YCuSi in P6_3/mmc, hexagonal | r2SCAN, from the optical spectrum | plasma frequency of the Drude term 2.87 eV
Hg2CdI6 in C222, orthorhombic | rev-vdW-DF2 | net magnetization 0.0 μ_B/atom
Ga2TeS2 in I4_1md, tetragonal | r2SCAN+rVV10 | electron effective mass m* 0.43 m_0
AgAuBr4 in I4/mcm, tetragonal | r2SCAN+rVV10 | crystallographic density D_x 6.41 g/cm^3 | signed distance to the hull of all other phases (positive above) 61 meV atom⁻¹ | cohesive energy per atom 2.38 eV per atom
Al3BC in P6_3/mmc, hexagonal | r²SCAN | crystallographic density D_x 2.80 g/cm^3 | signed distance to the hull of all other phases (positive above) 167 meV atom⁻¹ | cohesive energy per atom 4.95 eV per atom | DOS at E_F 0.11 per eV per atom
NaHfZr2N4 in Cmmm, orthorhombic | PBEsol, at 300 K with vibrations | PBEsol volume at 300 K including vibrational effects 11.95 Å³/atom
KTlPb2Te4 in I-42m | r²SCAN | net magnetization 0.0 μ_B/atom
PtZrSe4 in P-3m1 | HSE | theoretical energy gap 0.5 eV
rhombohedral perovskite cesium germanium chloride | r²SCAN | clamped-ion dielectric permittivity ε(∞) 3.53 | minimum optical phonon frequency at q = 0 39 cm^-1 | highest Γ-point phonon frequency including LO–TO splitting 298 cm^-1 | mean infrared-active phonon frequency 50 cm^-1
La3In3SnTe7 in R3, rhombohedral | HSE | theoretical smallest valence-to-conduction band separation at the same k-point 1.35 eV | theoretical E_g (with SOC) 1.19 eV
Hf3Ir3GeSi2 in P-62m, hexagonal | r²SCAN | E_form -1.0 eV per atom
K2BeVF6 in Fm-3m | r2SCAN+U | E_form -3.1 eV per atom